DFT results

Within GGA-PBEsol, Hf2TiVO8 (space group P-1) is found to have a mean atomic volume of 11 Å3/atom.
Within GGA-PBEsol, ordered AlAs0.5Sb0.5 (space group R3m) is found to have a mean atomic volume of 26 Å3/atom.